First-principles data

compound, space group, case, theory, remark, result
orthorhombic BaGeO3, -, Cu interstitial defect, DFT-r2SCAN, may include the filling of a band, interstitial copper binding energy -3.69 eV
MgCdS2, I-42d, -, DFT-HSE06, -, ΔEf -1.15 eV per atom